First-principles data

The reaction Ru(EtCp)(dmpd) → C14H19Ru* + H* (by C-H scission, on the surface's metal atoms; Ru(EtCp)(dmpd) = (2,4-dimethylpentadienyl)(ethylcyclopentadienyl)ruthenium) on bare cubic TaN(100), distorted (1.54 nm² cell) was studied in r²SCAN+rVV10 (remark: this method missed its lab check on barriers; a higher saddle may lie on the way; a structure isn't fully relaxed; crowded by its periodic images; its electronic state is in doubt; other bonds change too; the adsorbed molecule has a nearly broken bond; the ideal slab's distortion is peculiar to this cell), where its activation barrier from the adsorbed state equals 1.59 eV.

Within r²SCAN+rVV10, tricarbonyl(2,3-dimethylbutadiene)ruthenium adsorbed on H–Si(110) (every top-layer Si singly H-terminated) (simulation cell cross-section 1.25 nm²) (remark: not checked against measurements) is found to have an energy of molecular adsorption, with negative values meaning bound of -0.46 eV.

The reaction [C5H7O2]* + Mo(NMe2)4 → NMe2* + [C5H7O2]Mo(NMe2)3* (Mo(NMe2)4 = tetrakis(dimethylamido)molybdenum) at a full inhibitor layer of acetylacetone (enol) (bound by Hacac + OH* → C5H7O2* + H2O; 3.6 per nm²) on amorphous Al2O3 with 7.2 OH per nm² (1.11 nm² cell) was studied in HSE06-D3(BJ)//r²SCAN+rVV10 (remark: not checked against measurements; from a constrained structure, not a true saddle; one patch of a glass that a learned potential made; the slab has a lower form; the top may be a constrained point on the way into the layer), where its saddle-point energy relative to the isolated reactants equals 2.18 eV.

Within transition-state theory on rev-vdW-DF2//r²SCAN+rVV10, the reaction Hf(NMe2)4 → Hf(NMe2)3* + NMe2* (Hf(NMe2)4 = tetrakis(dimethylamido)hafnium) at a full inhibitor layer of benzenethiol (bound by PhSH → C6H5S* + ½ H2; 1.9 per nm²) on bare ruthenium(0001) (lateral cell area 1.57 nm², under 10 Pa of gas) (remark: not checked against measurements; an unconfirmed saddle; the inhibitors move aside, over an unknown barrier; with estimated vibrations) is found to have a log10 of the first-order rate constant for reaction of the adsorbed species, in s⁻¹, at 250 °C of -8.7.

The reaction CCTBA → Co2(CO)5(C6H10)* + CO (CCTBA = dicobalt hexacarbonyl tert-butylacetylene) at a full inhibitor layer of (dimethylamino)trimethylsilane (bound by SiMe3(NMe2) + H* → SiC3H9* + C2H7N; 2.8 per nm²) on amorphous SiO2 with 4.1 OH per nm² (1.45 nm² cell, gas at 10 Pa) was studied in transition-state theory on rev-vdW-DF2//r²SCAN+rVV10 (remark: not checked against measurements; from a constrained structure, not a true saddle; one patch of a glass that a learned potential made; the final products' energy is unknown; the slab has a lower form; with estimated vibrations), where its log10(r_net / s⁻¹) per site at 150 °C, competing reactions neglected equals -46.7, its log10(r_net / s⁻¹) per site at 250 °C, competing reactions neglected equals -37.9 and its log10(r_net / s⁻¹) per site at 350 °C, competing reactions neglected equals -31.9.

Within r²SCAN+rVV10, the reaction [C3H9O3Si]* + MoCl5 → Cl* + [C3H9O3Si]MoCl4* at a full inhibitor layer of trimethoxy(propyl)silane (bound by Si(nPr)(OMe)3 → SiC6H15O3* + ½ H2; 1.4 per nm²), less one molecule per cell, on bare cobalt(0001) (simulation cell cross-section 1.47 nm²) (remark: not checked against measurements; its electronic state is in doubt; other bonds change too) is found to have a reaction energy with the products still adsorbed, referenced to the separated reactants of -5.75 eV.

The reaction C4H12NSi* + H2 → C4H13NSi + H* at a full inhibitor layer of bis(dimethylamino)dimethylsilane (bound by SiMe2(NMe2)2 + H* → SiC4H12N* + C2H7N; 2.8 per nm²) on native cobalt oxide, modelled as wurtzite CoO(0001) with 5.7 bridging OH/nm² (lateral cell area 1.40 nm², under 10 Pa of gas) was studied in transition-state theory on optB88-vdW//r²SCAN+rVV10 (remark: r2SCAN+rVV10 missed its lab check on layers' densities and losses; a higher saddle may lie on the way; this method nearly closes the oxide's gap; with estimated vibrations), where its log10(r_net / s⁻¹) per site at 150 °C, competing reactions neglected equals -24.1, its log10(r_net / s⁻¹) per site at 250 °C, competing reactions neglected equals -19.0, its log10(r_net / s⁻¹) per site at 350 °C, competing reactions neglected equals -15.5 and its log10(r_net / s⁻¹) per site at 450 °C, competing reactions neglected equals -12.9.

Within transition-state theory on r²SCAN+rVV10, the reaction Mo(cht)(CO)3 → C10H7MoO3* + H* (by C-H scission; Mo(cht)(CO)3 = tricarbonyl(cycloheptatriene)molybdenum) at a full inhibitor layer of aniline (bound by aniline → C6H6N* + ½ H2; 2.7 per nm²) on bare tungsten(110) (lateral cell area 1.48 nm², under 10 Pa of gas) (remark: not checked against measurements; from a constrained structure, not a true saddle; with estimated vibrations) is found to have a log10 of the prefactor of the reaction from the adsorbed state in s⁻¹ at 250 °C of 9.4 and a log10 of the first-order rate constant for reaction of the adsorbed species, in s⁻¹, at 250 °C of 0.1.

Within r²SCAN+rVV10, tetrakis(dimethylamido)hafnium adsorbed on a full inhibitor layer of (dimethylamino)trimethylsilane (bound by SiMe3(NMe2) → SiC4H12N* + CH3*; 1.1 per nm²) on W-terminated WC(0001), bare (simulation cell cross-section 0.88 nm²) (remark: not checked against measurements) is found to have an energy of molecular adsorption, with negative values meaning bound of -1.02 eV.

Within optB88-vdW//r²SCAN+rVV10, the reaction [C6H6N]* + Ru(cymene)(chd) → [C6H6N]Ru(cymene)* + chd (Ru(cymene)(chd) = (1,3-cyclohexadiene)(p-cymene)ruthenium) at a full inhibitor layer of aniline (bound by aniline → C6H6N* + ½ H2; 4.5 per nm²) on clean TiN (100) facet (simulation cell cross-section 1.78 nm²) (remark: not checked against measurements; from a constrained structure, not a true saddle) is found to have a saddle-point energy relative to the isolated reactants of 5.58 eV and an activation barrier from the adsorbed state of 6.40 eV.

Within r²SCAN+rVV10, the reaction MoO2(acac)* + H2 → MoHO(OH)(acac)* on hydroxylated monoclinic ZrO2(-111), with 4.5 bridging OH per nm², carrying the product of O-H* + MoO2(acac)2 → O-MoO2(acac)* + Hacac (simulation cell cross-section 1.33 nm²) is found to have a d(H–O) of the new bond in the product of 0.96 Å and a d(Mo–H) of the new bond in the product of 1.71 Å.

Within HSE06-D3(BJ)//r²SCAN+rVV10, GaCl3 adsorbed on a full inhibitor layer of aniline (bound by aniline + OH* → C6H6N* + H2O; 4.2 per nm²), less one molecule per cell, on amorphous HfO2 with 6.7 OH per nm² (1.19 nm² cell) (remark: not checked against measurements; one patch of a glass that a learned potential made) is found to have an energy of molecular adsorption, with negative values meaning bound of -1.22 eV.

Within rev-vdW-DF2//r²SCAN+rVV10, the reaction MoO2Br2 → MoO2Br* + Br* at a full inhibitor layer of acetylacetone (enol) (bound by Hacac → C5H7O2* + ½ H2; 3.3 per nm²) on bare Mo(110) (1.54 nm² cell) (remark: not checked against measurements; from a constrained structure, not a true saddle; the inhibitors move aside, over an unknown barrier; the top may be a constrained point on the way into the layer) is found to have a saddle-point energy relative to the isolated reactants of 1.54 eV.

The reaction N-H* + Hf(NMe2)4 → N-Hf(NMe2)3* + HNMe2 (Hf(NMe2)4 = tetrakis(dimethylamido)hafnium) at a full inhibitor layer of 1,2-ethanedithiol (bound by ethanedithiol + NH2* → C2H5S2* + NH3; 3.4 per nm²), less one molecule per cell, on a-Si3N4 surface bearing 4.3 NH2 groups and 4.3 NH groups per nm² (simulation cell cross-section 1.16 nm²) was studied in HSE06-D3(BJ)//r²SCAN+rVV10 (remark: not checked against measurements; its edge-sharing tetrahedra may be unusually reactive; one patch of a glass that a learned potential made; the reference layer relaxed to a lower form; the slab has a lower form), where its saddle-point energy relative to the isolated reactants equals 1.10 eV, its activation barrier from the adsorbed state equals 2.12 eV, its ΔETS = ETS(with inhibitor) − ETS(without inhibitor), best site on each surface equals 2.03 eV, its reaction energy with the products still adsorbed, referenced to the separated reactants equals -0.27 eV and its E(separated products) − E(separated reactants) equals 0.00 eV.

The reaction MoCl5 → MoCl4* + Cl* at a full inhibitor layer of butanethiol (bound by BuSH → C4H9S* + ½ H2; 5.9 per nm²), less one molecule per cell, on bare copper(100) (simulation cell cross-section 1.01 nm²) was studied in r²SCAN+rVV10 (remark: an inhibitor lifts off the surface, over an unknown barrier; includes a rearrangement of the surface; the inhibitors move aside, over an unknown barrier; the reference layer relaxed to a lower form), where its net Bader charge of the reacting Mo atom at the TS equals 1.70 e and its net Bader charge of the reacting Cl atom at the TS equals -0.61 e.

Within transition-state theory on optB88-vdW//r²SCAN+rVV10, the reaction O-[C3H9Si]* + Ru(EtCp)2 → O-Ru(EtCp)* + [C3H9Si]EtCp (Ru(EtCp)2 = bis(ethylcyclopentadienyl)ruthenium) at a full inhibitor layer of (dimethylamino)trimethylsilane (bound by SiMe3(NMe2) + H* → SiC3H9* + C2H7N; 2.5 per nm²), less one molecule per cell, on model Ru native oxide: disordered RuO2 overlayer on Ru(0001), 3.8 OH per nm² (lateral cell area 1.57 nm², under 10 Pa of gas) (remark: not checked against measurements; a structure isn't fully relaxed; from a constrained structure, not a true saddle; its electronic state is in doubt; one patch of a glass that a learned potential made; other bonds change too; with estimated vibrations) is found to have a log10 of the first-order rate constant for reaction of the adsorbed species, in s⁻¹, at 250 °C of -20.5.

The reaction Hf(NEtMe)4 → Hf(NEtMe)3* + NEtMe* (Hf(NEtMe)4 = tetrakis(ethylmethylamido)hafnium) on clean NiAl (110) facet (simulation cell cross-section 0.92 nm²) was studied in r²SCAN+rVV10 (remark: crowded by its periodic images), where its net Bader charge of the reacting Hf atom at the TS equals 2.24 e and its net Bader charge of the reacting N atom at the TS equals -1.39 e.

Bis(cyclopentadienyl)ruthenium adsorbed on a-InGaZnO4 with an OH site density of 6.9 sites/nm² (simulation cell cross-section 1.16 nm²) was studied in r²SCAN+rVV10 (remark: one patch of a glass that a learned potential made; the slab has a lower form), where its nearest-neighbor distance from the molecule's Ru to surface H equals 2.58 Å and its sum of the Bader net atomic charges over the adsorbed molecule equals 0.04 e.

The reaction O-H* + HfCl4 → O-HfCl3* + HCl at a full inhibitor layer of butanethiol (bound by BuSH + OH* → C4H9S* + H2O; 5.8 per nm²) on hydroxylated hexagonal La2O3(0001), with 10.0 OH per nm² (1.20 nm² cell, gas at 10 Pa) was studied in transition-state theory on r²SCAN+rVV10 (remark: not checked against measurements; a higher saddle may lie on the way; from a constrained structure, not a true saddle; other bonds change too; the slab has a lower form; the surface has many forms, and lower ones may exist; with estimated vibrations), where its Arrhenius activation energy of the reaction from the adsorbed state at 250 °C equals 1.95 eV, its log10 of the prefactor of the reaction from the adsorbed state in s⁻¹ at 250 °C equals 12.2, its log10 of the first-order rate constant for reaction of the adsorbed species, in s⁻¹, at 250 °C equals -6.5 and its log10 of the reaction probability at 250 °C equals -20.8.

Within ωB97M-V//r²SCAN+rVV10, the reaction PH2(tBu) → PH(tBu)* + H* (PH2(tBu) = (tert-butyl)phosphine) on Ge(100)-(2×1):H with one H per dimer atom (simulation cell cross-section 1.28 nm²) (remark: not checked against measurements) is found to have a reaction energy with the products still adsorbed, referenced to the separated reactants of -0.46 eV.

Within r²SCAN+rVV10, the reaction Mo(cht)(CO)2* + H2 → Mo(cht)(CO)2(H2) (which leaves the surface) on Cu2O(100) with 5.6 bridging OH per nm² (a model of copper's native oxide), carrying the product of Mo(cht)(CO)3 → Mo(cht)(CO)2* + CO (simulation cell cross-section 1.43 nm²) (remark: the reference surface relaxed to a lower form) is found to have a net Bader charge of the reacting O atom at the TS of -1.18 e and a net Bader charge of the reacting Mo atom at the TS of 1.36 e.